* Na2Ca2Th3N6 (R-3m): r²SCAN+rVV10 density 7.09 g/cm³, energy above competing phases 38 meV/atom, cohesive energy 5.55 eV/atom
* hexagonal lanthanum oxysulphide (P-3m1): r²SCAN+rVV10 density 5.78 g/cm³, energy above competing phases -117 meV/atom, cohesive energy 6.95 eV/atom; vs experiment: density = 5.77 g/cm³
* cubic ZrPtSn (F-43m): DFT (r2SCAN) density 10.37 g/cm³, energy above competing phases -267 meV/atom, cohesive energy 6.03 eV/atom
* monoclinic Sc2Hf3N6 (C2/m): DFT (r2SCAN) density 8.50 g/cm³, energy above competing phases 17 meV/atom, cohesive energy 7.05 eV/atom
* monoclinic Pt14Te25 (Cm): r²SCAN+D4 density 10.27 g/cm³, energy above competing phases 23 meV/atom, states at Fermi level 0.29 per eV per atom
* monoclinic Si39C41 (Pm): hybrid DFT (HSE06) density 3.24 g/cm³, energy above competing phases 40 meV/atom
* HgBeTe2 (Pna21): r²SCAN+rVV10 density 6.97 g/cm³, energy above competing phases 14 meV/atom, cohesive energy 2.71 eV/atom
* ψ-Au3In2: DFT (r2SCAN) density 12.86 g/cm³, energy above competing phases 6 meV/atom, cohesive energy 3.23 eV/atom, states at Fermi level 0.26 per eV per atom
* B4O3N2 (Cmcm): DFT (r2SCAN) density 2.25 g/cm³, energy above competing phases 41 meV/atom, cohesive energy 6.72 eV/atom
* SrCaPb2O6 (Pmn21): DFT (r2SCAN) density 7.44 g/cm³, energy above competing phases 14 meV/atom, cohesive energy 4.59 eV/atom
* trigonal yttrium(III) fluoride (YF3) (P-3c1): DFT (r2SCAN) density 5.28 g/cm³, energy above competing phases 27 meV/atom, cohesive energy 6.15 eV/atom; vs experiment: YF3 (Pnma): cohesive energy = 6.14 eV per atom (heats of formation); YF3 (orthorhombic, Pnma): density = 5 g/cm³
* orthorhombic lutetium molybdate: DFT (r2SCAN) density 4.07 g/cm³, energy above competing phases -17 meV/atom, cohesive energy 6.21 eV/atom
* hexagonal KTi6Bi4Sb4 (P6/mmm): r²SCAN+rVV10 density 7.05 g/cm³, cohesive energy 3.91 eV/atom, states at Fermi level 0.50 per eV per atom
* tetragonal ThMgSbN (P4/nmm): DFT (r2SCAN) density 7.25 g/cm³, energy above competing phases -49 meV/atom, cohesive energy 5.07 eV/atom
* Pb3Ru3O10 (I-4m2): DFT (r2SCAN) density 8.76 g/cm³, energy above competing phases -1 meV/atom, cohesive energy 4.73 eV/atom, states at Fermi level 0.28 per eV per atom
* hexagonal Hf3Sn2B3 (P-6m2): DFT (r2SCAN) density 10.92 g/cm³, energy above competing phases 31 meV/atom, cohesive energy 6.25 eV/atom, states at Fermi level 0.16 per eV per atom
* monoclinic AgCuSb2S4 (P2_1/m): r²SCAN+D4 density 5.13 g/cm³, energy above competing phases 14 meV/atom
* Sr4Al2Sb2Te3 (P63/mmc): r²SCAN+rVV10 density 4.63 g/cm³, energy above competing phases 46 meV/atom, cohesive energy 3.90 eV/atom
* orthorhombic Hf3RhB5 (Cmcm): DFT (r2SCAN) density 11.63 g/cm³, cohesive energy 7.15 eV/atom, states at Fermi level 0.22 per eV per atom
* trigonal CsPd15S2 (P-3): DFT (r2SCAN) density 8.99 g/cm³, energy above competing phases 66 meV/atom, cohesive energy 3.94 eV/atom, states at Fermi level 1.03 per eV per atom
* rhombohedral Sn3Ta2S4 (R-3m): vdW-DF3-opt2 density 7.24 g/cm³, energy above competing phases 23 meV/atom, states at Fermi level 0.39 per eV per atom
* monoclinic Li2FeAlO4 (P2/m): r²SCAN+U density 3.88 g/cm³, energy above competing phases 33 meV/atom
* Pr2CoRu3Si4 (P-4m2): DFT (r2SCAN) density 7.37 g/cm³, energy above competing phases 14 meV/atom, states at Fermi level 0.46 per eV per atom
* Fe6Rh7Ga (R-3): DFT (r2SCAN) density 9.95 g/cm³, energy above competing phases 7 meV/atom, cohesive energy 5.24 eV/atom, states at Fermi level 0.78 per eV per atom
* monoclinic RbTi10Nb5Tl2PbSn4 (C2/m): DFT (r2SCAN) density 7.34 g/cm³, energy above competing phases 50 meV/atom, cohesive energy 4.59 eV/atom, states at Fermi level 0.86 per eV per atom
* cubic perovskite cesium strontium bromide: r²SCAN+rVV10 density 3.70 g/cm³, energy above competing phases 43 meV/atom, cohesive energy 3.68 eV/atom
* hexagonal BaMg27B48 (P-62m): DFT (PBEsol) density 2.59 g/cm³, energy above competing phases 40 meV/atom, states at Fermi level 0.28 per eV per atom
* orthorhombic TiGeSb (Pnma): DFT (r2SCAN) density 7.06 g/cm³, energy above competing phases 43 meV/atom, cohesive energy 4.10 eV/atom, states at Fermi level 0.52 per eV per atom
* trigonal CsSc18C9 (P-31m): DFT (r2SCAN) density 2.81 g/cm³, energy above competing phases 80 meV/atom, cohesive energy 5.54 eV/atom, states at Fermi level 0.58 per eV per atom
* rhombohedral Li2SiTeO6 (R3): r²SCAN+rVV10 density 4.55 g/cm³, energy above competing phases 23 meV/atom, cohesive energy 4.87 eV/atom
* rhombohedral LiAlC (R-3m): DFT (r2SCAN) density 2.47 g/cm³, energy above competing phases 6 meV/atom, cohesive energy 4.49 eV/atom
* trigonal Pt8Al (P-31m): DFT (r2SCAN) density 19.43 g/cm³, energy above competing phases 24 meV/atom, cohesive energy 5.76 eV/atom, states at Fermi level 1.03 per eV per atom